We ran VASP (PBE) on ⅔ H + ⅓ SH on Ge(111) at −1.5% strain and found that its energy of grafting is -0.110 eV per site, its ionization potential is 4.48 eV and its electron affinity is 4.40 eV.
When TaPtSi (space group Pnma) is calculated with DFT-r2SCAN, the mean atomic volume is 15.1 Å3/atom.
When BaBrHO (space group Pnma, no. 62) is calculated with DFT-r2SCAN, the formation energy from the elements is -2.21 eV atom⁻¹.
When CaCu3La2Si3 (space group P-6m2, no. 187) is calculated with DFT-r2SCAN, the mean atomic volume is 21.0 Å3/atom.
When SiO2: α-quartz with 2 O removed, structure 684dbd is calculated with our DFT code (PBEsol), the relative energy (starting structure = 0) is -0.02 eV.
When TiN/HfO2 (1.2 nm)/SiO2 (0.4 nm) with 2 C and 1 N in the oxygen plane is calculated with drift-diffusion with the PBEsol barrier (HSE06 oxide band edges), the threshold voltage (Vt) is 0.285 V and the channel charge per unit area is 9.86 10¹²/cm².
When ordered Cs0.5Li1.5Pt3 (space group P-62m, no. 189) is calculated with DFT-r2SCAN, the mean atomic volume is 19.6 Å3/atom.
We ran DFT-r2SCAN on PbSb2O6-type CaO6Sb2 (space group P-31m, no. 162) and found that its magnetic moment is 0.00 μ_B/atom.
We ran DFT-r2SCAN on N7Si4SrY (space group P63mc, no. 186) and found that its magnetic moment is 0.00 μ_B/atom.
When BiMnO6Sb (space group P312, no. 149) is calculated with r²SCAN+U, the ρ is 7.01 g/cm^3 and the energy above the lowest-energy combination of other phases is -6 meV/atom.
We ran DFT-HSE06 on CsBaInTe3 (space group Cmcm) and found that its computed minimum direct band gap is 1.49 eV.
When −1.5%-strained GaInSb2 is calculated with golden rule on k·p from HSE with spin-orbit coupling, exact exchange interpolated by composition, the radiative recombination coefficient B is 1.37 10⁻¹⁰ cm³/s.
When GaSb with 10^20.53 zinc dopant atoms per cubic centimetre, synthesized at 700 °C with the anion share set to 0.5 is calculated with VASP (PBEsol with hybrid band edges), the log10 of the free hole concentration p in cm⁻³ is 20.52 and the acceptor level above the valence band maximum is 0.0107 eV.
We ran our DFT code (PBE-D4) on the −0.25% strained MOF Zn(pyz)2SiF6 and found that its pore limiting diameter (PLD) is 3.49 Å, its magnitude of the CO2 adsorption energy is 48.1 kJ/mol, its magnitude of the C2H2 adsorption energy is 52.2 kJ/mol and its magnitude of the Xe adsorption energy is 35.2 kJ/mol.
We ran r²SCAN+rVV10 on LaNiSi (space group P4/nmm) (no spin) and found that its computed bandgap is 0.00 eV. When LaNiSi (I41md) is measured, the band gap is 0 eV (a metal, no gap).
When IrRe (space group Pmma, no. 51) is calculated with DFT-PBE, the magnetic moment is 0.00 μ_B/atom.
We ran DFT-PBE on Ba2EuPt2 (space group P-3m1, no. 164) and found that its magnetic moment is 0.00 μ_B/atom.
When the (0001) BaGaSi surface (space group P-6m2, no. 187) is calculated with r²SCAN+rVV10, the work function Φ is 2.23 eV.
We ran our DFT code (PBEsol) on Ge: the Ge(001) surface with 3 O and 2 H added, structure eede13 and found that its relative energy (starting structure = 0) is -1.90 eV.
When GaP doped with beryllium to a concentration of 1×10¹⁵ cm⁻³ at a strain of +0.5% is calculated with effective-mass theory with HSE06 parameters and dopant level (remark: the next with an even envelope), the ΔE to the next level is 28.8 meV.
We ran DFT-r2SCAN on the (100) β-Sn surface and found that its work function Φ is 4.18 eV. As measured, it has a work function of 4.4 eV ((100) face).
We ran learned potential, on a structure that it relaxed and DFT didn't on the (001) AuPt2Rh2 surface (space group I4/mmm, no. 139) and found that its adsorption energy of atomic nitrogen with the structure optimized and evaluated by a machine-learning potential is 1.96 eV, its adsorption energy of atomic oxygen with the structure optimized and evaluated by a machine-learning potential is 2.52 eV and its difference in adsorption energies E_ad(N) − E_ad(O) predicted by an ML potential on its own relaxed structures is -0.57 eV.
We ran DFT-HSE06 on GaAlTe5 (space group I-4) and found that its computed minimum direct band gap is 1.93 eV.
We ran r²SCAN+rVV10 on Cu2Te3Zr (space group C2/m, no. 12) and found that its mean atomic volume is 24.8 Å3/atom.
We ran PET-MAD corrected by r²SCAN, by classical dynamics on TlCu5Se3 (space group P42/mnm) and found that its log₁₀ of the 600 K Cu self-diffusivity D* (defect-free lattice, may be an upper limit) is -6.80 log₁₀ of cm²/s.
When Mn3Ni4Sb3 (space group I-4m2, no. 119) is calculated with DFT-r2SCAN, the largest atomic magnetic moment is 3.96 μB, the J_s is 0.92 T, the unsigned degree of spin polarisation at E_F is 3 % and the energetic preference for ferromagnetism over the lowest-lying alternative ordering is 87 meV per magnetic atom.
When FeLa2 (space group P42/mnm, no. 136) is calculated with DFT-PBE, the computed bandgap is 0.00 eV.
When the (10-10) surface of NiZnSb2 (space group P-3m1) is calculated with RPBE, the E_ads(N) from RPBE is 1.68 eV.
When WS2 with 10^19 tantalum dopant atoms per cubic centimetre, synthesized at 900 °C with the anion share set to 0.6 is calculated with VASP (PBEsol with hybrid band edges), the log10 of the free hole concentration p in cm⁻³ is 17.64, the acceptor level above the valence band maximum is 0.203 eV and the solute supersaturation Δμ is -0.799 eV.
When RhInSn (space group F-43m) is calculated with DFT-r2SCAN, the mean atomic volume is 21.0 Å3/atom.
We ran PET-OMat, anharmonic (SCPH), static frequency at 300 K, on a structure that the potential relaxed and DFT didn't on Ba2Pt2BCl2 (space group I4/mmm) (temperature: 300) and found that its static SCPH frequency of the lowest zone-center optical mode at room temperature using an MLIP is 30 cm-1.
When Si: silicon with 3 Au added and 1 Si removed, in charge state −1, structure 569afd is calculated with our DFT code (PBEsol), the relative energy (starting structure = 0) is -0.12 eV.